DFT results

[DFT (r2SCAN)] monoclinic ZrO2 (P21/c, No. 14), Ge–Al defect pair (Ge_Zr–Al_Zr), net charge -3 e: Bader charge of one O atom 3.0 Å from the defect center (higher value of the 2 types at that distance) = -1.31 e, Q_O (Bader, single atom at r = 3.1 Å from the defect centre) = -1.31 e, Q_O (Bader, single atom at r = 3.2 Å from the defect centre) = -1.30 e, q_Bader(O) for one atom 3.3 Å from the defect center (lower of 2 distinct values at this distance) = -1.44 e, Bader charge of one O atom 3.3 Å from the defect center (higher value of the 2 types at that distance) = -1.31 e, Q_O (Bader, single atom at r = 3.8 Å from the defect centre) = -1.42 e
[DFT (r2SCAN)] monoclinic HfO2 (P21/c), In on Hf's site next to S on O's site, charge +1, on the O site with 3 Hf at 2.04 to 2.14 Å: Q_O (Bader, single atom at r = 4.8 Å from the defect centre) = -1.33 e, Q_O (Bader, single atom at r = 4.9 Å from the defect centre) = -1.34 e, Q_O (Bader, single atom at r = 5.2 Å from the defect centre) = -1.34 e, Q_Hf (Bader, single atom at r = 5.4 Å from the defect centre) = 2.66 e
[r2SCAN on r2SCAN+rVV10 geometries] hydroxylated cubic bixbyite In2O3(111) (3.4 bridging OH/nm²), O atom (in CHO2; bonded to C, and to In of the surface; accepting an H bond from O; one of 2 alike) of reacted HCOOH (split into CHO2 (on In) and H (on O)), surface coverage 0.56 nm⁻² (remark: other products may be lower): O Bader charge (ground state) = -1.28 e, final-state Bader charge of O, including the core-hole charge = -0.74 e, extra electrons in the adsorbate's Bader volumes with the core hole relative to the ground state (overestimate of charge transfer) = 0.21, peak-to-peak variation of the initial-state oxygen 1s shift among like atoms = 0.07 eV
[r2SCAN on r2SCAN+rVV10 geometries] hydroxylated α-Al2O3(0001) termination with 15.3 μ-OH/nm², surface O atom (bonded to 2 Al, and to Ta of the adsorbate; accepting an H bond from O; level with the adsorbate-free surface's top heavy atom) beside the adsorbed product of the step O-H* + Ta(NtBu)(NEt2)3 → O-Ta(NtBu)(NEt2)2* + HNEt2, surface coverage 0.73 nm⁻² (remark: the product may have lower forms): O Bader charge (ground state) = -1.49 e, final-state Bader charge of O, including the core-hole charge = -0.88 e
[r2SCAN on r2SCAN+rVV10 geometries] hydroxylated hexagonal La2O3(0001), with 10.0 OH per nm², O atom (in C4H13N2OTi; bonded to H and Ti; accepting an H bond from O) of the adsorbed product of the step O-Ti(NMe2)3* + H2O → O-Ti(NMe2)2(OH)* + HNMe2 (earlier: Ti(NMe2)4 binds at O-H and loses NMe2 as HNMe2), coverage 0.83 per nm² (remark: one of several forms of this termination; the surface is metastable, as it has a lower form; the product may have lower forms; a little less sure, as it converged slowly): final-state Bader charge of O, including the core-hole charge = -0.79 e, extra electrons in the adsorbate's Bader volumes with the core hole relative to the ground state (overestimate of charge transfer) = 0.18
[DFT (r2SCAN)] beta-Ga2O3 (C2/m), Li on Ga's site next to S on O's site, charge +2, on the Ga site with 6 O at 1.94 to 2.07 Å and the O site with 4 Ga at 1.87 to 2.07 Å: Q_O (Bader, single atom at r = 4.0 Å from the defect centre) = -1.29 e
[DFT (r2SCAN)] ordered Hf0.5Zr0.5O2 (Pc, No. 7), Y–Al defect pair (Y_Zr–Al_Hf), polar orthorhombic, layer-by-layer Hf/Zr ordering on (001), defect charge -2: Q_O (Bader, single atom at r = 4.1 Å from the defect centre) = -1.36 e, Q_Zr (Bader, single atom at r = 4.6 Å from the defect centre) = 2.66 e